B2 ScIr (Pm-3m), r2SCAN-relaxed structure by r²SCAN + Boltzmann transport with a constant mean free path (remark: this method missed its lab check; the bands' parts of the mean Hall coefficient nearly cancel, so unequal scattering could change even its sign) -> Hall carrier density at 295 K from the absolute value of the average Hall coefficient 3.74 ×10²² cm⁻³, Hall mobility per nanometre of carrier mean free path (T = 295 K) 0.561 cm² V⁻¹ s⁻¹
K2Au3 (Immm), r2SCAN structure, axes a < b < c by r²SCAN + Boltzmann transport with a constant mean free path (remark: this method missed its lab check; so anisotropic that a polycrystal's value can lie far from the mean) -> Hall carrier density at 295 K from the absolute value of the average Hall coefficient 1.68 ×10²² cm⁻³, Hall mobility per nanometre of carrier mean free path (T = 295 K) 1.37 cm² V⁻¹ s⁻¹
orthorhombic WGe2 (tungsten digermanide) (Pnma), geometry optimized at the r²SCAN level, axis convention b < a < c by PBEsol + Boltzmann transport with a constant mean free path (remark: the same calculation in r2SCAN missed its lab check) -> Hall carrier density at 295 K from the absolute value of the average Hall coefficient 0.805 ×10²² cm⁻³, Hall mobility per nanometre of carrier mean free path (T = 295 K) 1.28 cm² V⁻¹ s⁻¹
tetragonal KNb4O6 (P4/mmm), r2SCAN-relaxed structure by r²SCAN with spin–orbit coupling + Boltzmann transport with a constant mean free path (remark: the same calculation in r2SCAN missed its lab check) -> Hall carrier density at 295 K from the absolute value of the average Hall coefficient 3.30 ×10²² cm⁻³, Hall mobility per nanometre of carrier mean free path (T = 295 K) 0.940 cm² V⁻¹ s⁻¹
cubic Li2AuSb (F-43m), r2SCAN-relaxed structure by r²SCAN + Boltzmann transport with a constant mean free path (remark: this method missed its lab check; the lattice has imaginary phonons at 295 K in one or more functionals; the bands' parts of the mean Hall coefficient nearly cancel, so unequal scattering could change even its sign) -> Hall carrier density at 295 K from the absolute value of the average Hall coefficient 0.142 ×10²² cm⁻³, Hall mobility per nanometre of carrier mean free path (T = 295 K) 3.64 cm² V⁻¹ s⁻¹
cubic PdBe5 (F-43m), r2SCAN-relaxed structure by LAK + Boltzmann transport with a constant mean free path (remark: the same calculation in r2SCAN missed its lab check) -> Hall carrier density at 295 K from the absolute value of the average Hall coefficient 1.09 ×10²² cm⁻³, Hall mobility per nanometre of carrier mean free path (T = 295 K) 2.51 cm² V⁻¹ s⁻¹
hexagonal ScOsGe (P-62m), r2SCAN-relaxed structure by r²SCAN + Boltzmann transport with a constant mean free path (remark: this method missed its lab check; may not be converged; the bands' parts of the mean Hall coefficient nearly cancel, so unequal scattering could change even its sign; so anisotropic that a polycrystal's value can lie far from the mean; numerically unsure, as it hardly conducts in one direction) -> Hall carrier density at 295 K from the absolute value of the average Hall coefficient 1.20 ×10²² cm⁻³
full-Heusler YPd2Pb, r2SCAN-relaxed structure by HSE06 + Boltzmann transport with a constant mean free path (remark: the same calculation in r2SCAN missed its lab check; the lattice has imaginary phonons at 295 K in one or more functionals) -> Hall carrier density at 295 K from the absolute value of the average Hall coefficient 2.16 ×10²² cm⁻³, Hall mobility per nanometre of carrier mean free path (T = 295 K) 2.15 cm² V⁻¹ s⁻¹
orthorhombic LaNi4Si (Cmmm), DFT-r2SCAN optimised structure, c0 < a0 < b0 by LAK + Boltzmann transport with a constant mean free path (remark: the same calculation in r2SCAN missed its lab check) -> Hall carrier density at 295 K from the absolute value of the average Hall coefficient 4.43 ×10²² cm⁻³, Hall mobility per nanometre of carrier mean free path (T = 295 K) 1.13 cm² V⁻¹ s⁻¹
BaAg2Ge2 (I4/mmm), r2SCAN structure by PBEsol + Boltzmann transport with a constant mean free path (remark: the same calculation in r2SCAN missed its lab check) -> Hall carrier density at 295 K from the absolute value of the average Hall coefficient 21.2 ×10²² cm⁻³, Hall mobility per nanometre of carrier mean free path (T = 295 K) 0.194 cm² V⁻¹ s⁻¹
D023-ZrGa3, r2SCAN-relaxed structure by r²SCAN with spin–orbit coupling + Boltzmann transport with a constant mean free path (remark: the same calculation in r2SCAN missed its lab check; so anisotropic that a polycrystal's value can lie far from the mean) -> Hall carrier density at 295 K from the absolute value of the average Hall coefficient 5.63 ×10²² cm⁻³, Hall mobility per nanometre of carrier mean free path (T = 295 K) 0.602 cm² V⁻¹ s⁻¹
rhombohedral Ni3In2S2 (R-3m), r2SCAN-relaxed structure by r²SCAN with spin–orbit coupling + Boltzmann transport with a constant mean free path (remark: the same calculation in r2SCAN missed its lab check; so anisotropic that a polycrystal's value can lie far from the mean) -> Hall carrier density at 295 K from the absolute value of the average Hall coefficient 18.6 ×10²² cm⁻³, Hall mobility per nanometre of carrier mean free path (T = 295 K) 0.162 cm² V⁻¹ s⁻¹
tetragonal BaRh2P2 (I4/mmm), r2SCAN-relaxed structure by r²SCAN with spin–orbit coupling + Boltzmann transport with a constant mean free path (remark: the same calculation in r2SCAN missed its lab check) -> Hall carrier density at 295 K from the absolute value of the average Hall coefficient 5.63 ×10²² cm⁻³, Hall mobility per nanometre of carrier mean free path (T = 295 K) 0.803 cm² V⁻¹ s⁻¹
orthorhombic CaAuCd (Pnma), geometry optimized at the r²SCAN level, axis convention b < a < c by r²SCAN + Boltzmann transport with a constant mean free path (remark: this method missed its lab check; the bands' parts of the mean Hall coefficient nearly cancel, so unequal scattering could change even its sign) -> Hall carrier density at 295 K from the absolute value of the average Hall coefficient 8.02 ×10²² cm⁻³, Hall mobility per nanometre of carrier mean free path (T = 295 K) 0.461 cm² V⁻¹ s⁻¹
LiAu3Sn4 (P63mc), r2SCAN structure by PBEsol + Boltzmann transport with a constant mean free path (remark: the same calculation in r2SCAN missed its lab check; so anisotropic that a polycrystal's value can lie far from the mean) -> Hall carrier density at 295 K from the absolute value of the average Hall coefficient 2.83 ×10²² cm⁻³, Hall mobility per nanometre of carrier mean free path (T = 295 K) 1.11 cm² V⁻¹ s⁻¹
Pt2In3 (P-3m1), r2SCAN structure by r²SCAN + Boltzmann transport with a constant mean free path (remark: this method missed its lab check) -> Hall carrier density at 295 K from the absolute value of the average Hall coefficient 1.33 ×10²² cm⁻³, Hall mobility per nanometre of carrier mean free path (T = 295 K) 2.54 cm² V⁻¹ s⁻¹
orthorhombic LiIr3 (Imm2), DFT-r2SCAN optimised structure, a0 < c0 < b0 by PBEsol + Boltzmann transport with a constant mean free path (remark: the same calculation in r2SCAN missed its lab check) -> Hall carrier density at 295 K from the absolute value of the average Hall coefficient 4.44 ×10²² cm⁻³, Hall mobility per nanometre of carrier mean free path (T = 295 K) 1.83 cm² V⁻¹ s⁻¹
Ba5Al5Sn (P-6m2), r2SCAN structure by LAK + Boltzmann transport with a constant mean free path (remark: the same calculation in r2SCAN missed its lab check) -> Hall carrier density at 295 K from the absolute value of the average Hall coefficient 0.839 ×10²² cm⁻³, Hall mobility per nanometre of carrier mean free path (T = 295 K) 1.50 cm² V⁻¹ s⁻¹
cubic Li2MgTl (Fm-3m), r2SCAN-relaxed structure by PBEsol + Boltzmann transport with a constant mean free path (remark: the same calculation in r2SCAN missed its lab check) -> Hall carrier density at 295 K from the absolute value of the average Hall coefficient 8.83 ×10²² cm⁻³, Hall mobility per nanometre of carrier mean free path (T = 295 K) 0.626 cm² V⁻¹ s⁻¹
cubic ScNi (Pm-3m), r2SCAN-relaxed structure by r²SCAN + Boltzmann transport with a constant mean free path (remark: this method missed its lab check) -> Hall carrier density at 295 K from the absolute value of the average Hall coefficient 15.0 ×10²² cm⁻³, Hall mobility per nanometre of carrier mean free path (T = 295 K) 0.577 cm² V⁻¹ s⁻¹
LiIrGa2 (Fm-3m), r2SCAN structure by r²SCAN with spin–orbit coupling + Boltzmann transport with a constant mean free path (remark: the same calculation in r2SCAN missed its lab check) -> Hall carrier density at 295 K from the absolute value of the average Hall coefficient 14.3 ×10²² cm⁻³, Hall mobility per nanometre of carrier mean free path (T = 295 K) 0.502 cm² V⁻¹ s⁻¹
Zr5Pb3 (P63/mcm), r2SCAN structure by HSE06 + Boltzmann transport with a constant mean free path (remark: the same calculation in r2SCAN missed its lab check) -> Hall carrier density at 295 K from the absolute value of the average Hall coefficient 2.76 ×10²² cm⁻³, Hall mobility per nanometre of carrier mean free path (T = 295 K) 0.758 cm² V⁻¹ s⁻¹
cubic Ni2ScAl (Fm-3m), r2SCAN-relaxed structure by LAK + Boltzmann transport with a constant mean free path (remark: the same calculation in r2SCAN missed its lab check) -> Hall carrier density at 295 K from the absolute value of the average Hall coefficient 4.85 ×10²² cm⁻³, Hall mobility per nanometre of carrier mean free path (T = 295 K) 1.42 cm² V⁻¹ s⁻¹
Nb (niobium), r2SCAN-relaxed structure by PBEsol + Boltzmann transport with a constant mean free path (remark: the same calculation in r2SCAN missed its lab check) -> Hall carrier density at 295 K from the absolute value of the average Hall coefficient 6.54 ×10²² cm⁻³, Hall mobility per nanometre of carrier mean free path (T = 295 K) 2.43 cm² V⁻¹ s⁻¹
rock-salt yttrium phosphide, r2SCAN-relaxed structure by PBEsol + Boltzmann transport with a constant mean free path (remark: the same calculation in r2SCAN missed its lab check) -> Hall carrier density at 295 K from the absolute value of the average Hall coefficient 0.714 ×10²² cm⁻³, Hall mobility per nanometre of carrier mean free path (T = 295 K) 1.42 cm² V⁻¹ s⁻¹
Lu5Ir2 (C2/c), r2SCAN structure, axes b < c < a by PBEsol + Boltzmann transport with a constant mean free path (remark: the same calculation in r2SCAN missed its lab check) -> Hall carrier density at 295 K from the absolute value of the average Hall coefficient 1.26 ×10²² cm⁻³, Hall mobility per nanometre of carrier mean free path (T = 295 K) 1.72 cm² V⁻¹ s⁻¹
hexagonal ZrBe5 (P6/mmm), r2SCAN-relaxed structure by r²SCAN with spin–orbit coupling + Boltzmann transport with a constant mean free path (remark: the same calculation in r2SCAN missed its lab check) -> Hall carrier density at 295 K from the absolute value of the average Hall coefficient 0.853 ×10²² cm⁻³, Hall mobility per nanometre of carrier mean free path (T = 295 K) 3.74 cm² V⁻¹ s⁻¹
cubic Li2CuSn (F-43m), r2SCAN-relaxed structure by r²SCAN + Boltzmann transport with a constant mean free path (remark: this method missed its lab check) -> Hall carrier density at 295 K from the absolute value of the average Hall coefficient 2.91 ×10²² cm⁻³, Hall mobility per nanometre of carrier mean free path (T = 295 K) 1.93 cm² V⁻¹ s⁻¹
SrPb (Cmcm), r2SCAN structure, axes c < a < b by HSE06 + Boltzmann transport with a constant mean free path (remark: the same calculation in r2SCAN missed its lab check; so anisotropic that a polycrystal's value can lie far from the mean) -> Hall carrier density at 295 K from the absolute value of the average Hall coefficient 0.602 ×10²² cm⁻³, Hall mobility per nanometre of carrier mean free path (T = 295 K) 2.73 cm² V⁻¹ s⁻¹
hexagonal SrPtAs (P63/mmc), r2SCAN-relaxed structure by r²SCAN + Boltzmann transport with a constant mean free path (remark: this method missed its lab check; so anisotropic that a polycrystal's value can lie far from the mean) -> Hall carrier density at 295 K from the absolute value of the average Hall coefficient 1.21 ×10²² cm⁻³, Hall mobility per nanometre of carrier mean free path (T = 295 K) 3.41 cm² V⁻¹ s⁻¹
tetragonal ZrCuSi2 (P4/nmm), r2SCAN-relaxed structure by r²SCAN with spin–orbit coupling + Boltzmann transport with a constant mean free path (remark: the same calculation in r2SCAN missed its lab check) -> Hall carrier density at 295 K from the absolute value of the average Hall coefficient 1.26 ×10²² cm⁻³, Hall mobility per nanometre of carrier mean free path (T = 295 K) 3.21 cm² V⁻¹ s⁻¹
hexagonal Ti5Ge3 (P63/mcm), r2SCAN-relaxed structure by r²SCAN with spin–orbit coupling + Boltzmann transport with a constant mean free path (remark: the same calculation in r2SCAN missed its lab check) -> Hall carrier density at 295 K from the absolute value of the average Hall coefficient 6.06 ×10²² cm⁻³, Hall mobility per nanometre of carrier mean free path (T = 295 K) 0.439 cm² V⁻¹ s⁻¹